Calculated properties

1. dissociative electron attachment to gas-phase SnH2(vinyl) yielding C2H3⁻ and neutral SnH2: CCSD(T)//ωB97X-D3(BJ) (remark: not checked against measurements) thermochemical threshold energy at 0 K 1.39 eV
2. In-doped wurtzite GaN with In on 33.3% of cation sites, (0001) film, +1% epitaxial strain, one Ga32In16N48 SQS supercell, single-domain state: DFT-r2SCAN (remark: not checked against measurements) piezoelectric constant e33 1.05 C/m², piezoelectric constant e31 -0.38 C/m², piezoelectric constant e15 -0.28 C/m², piezoelectric constant e31,f of a clamped film -0.70 C/m²
3. hydroxylated monoclinic HfO2(-111) surface (2.3 terminal OH/nm², 2.3 bridging OH/nm²), surface O atom (bonded to 3 Hf, and to Si of the adsorbate; 1.2 Å below the adsorbate-free surface's top heavy atom) beside intact adsorbed SiF4, coverage 0.76 × 10¹⁴ cm⁻²: r2SCAN+rVV10 shortest bond length O-Hf 2.25 Å, longest bond length O-Hf 2.31 Å, bond length O-Si (to the adsorbate) 1.79 Å
4. gaseous BCl2(dmp), dmp: 3-dimethylaminopropyl: PBE0-D3(BJ) shortest B-Cl distance (centre to ligand) 1.839 Å, longest B-Cl distance (centre to ligand) 1.861 Å, B-C distance (centre to ligand) 1.603 Å, B-N distance (centre to ligand) 1.652 Å, intrinsic atomic orbital charge on the central B 0.15 e, Bader charge on the central B 1.99 e
5. LiCa2Si3 (space group Pnnm), r2SCAN-optimized geometry with lattice parameters c < a < b: PBEsol + Boltzmann transport with a constant mean free path (remark: the same calculation in r2SCAN missed its lab check; so anisotropic that a polycrystal's value can lie far from the mean; numerically unsure, as it hardly conducts in one direction) apparent carrier density from the size of the mean Hall coefficient at 295 K 0.729 ×10²² cm⁻³
6. the aqueous equilibrium [Ge(OH)5]⁻ + C2H4O2 ⇌ [Ge(C2H3O2)(OH)4]⁻ + H2O, ligand, in any protonation state: acetate: PBE0-D3(BJ)/SMD//B3LYP-D4 with 12 explicit outer waters (remark: not checked against measurements, and ωB97M-V/SMD's mean absolute error on binding constants is 1.8 log units) log10 of the equilibrium constant at 25 °C 3.8
7. AlBr3* → AlBr2* + Br* on Mo(321): r2SCAN+rVV10//rev-vdW-DF2 (remark: the same calculation in rev-vdW-DF2 missed its lab check; no saddle, as the path falls straight to the products; a reactant or product has no intact minimum; further bonds break past the saddle) energy of the proposed path's top relative to the gas-phase reactant -3.73 eV
8. MoF5/MoSi2(110) (tetragonal phase, Mo/Si-terminated): r2SCAN+rVV10//rev-vdW-DF2 (remark: the same calculation in rev-vdW-DF2 missed its lab check) adsorption energy (negative if bound) -3.69 eV, formation energy (against Mo(s), HF(g) and H2(g)) -4.54 eV